Computed values

crystal, space group, theory, remark, E_form [eV/atom]
SnW3, "Pm-3n, #223", WC, doubtful: it includes the strain energy of another functional's geometry, 0.4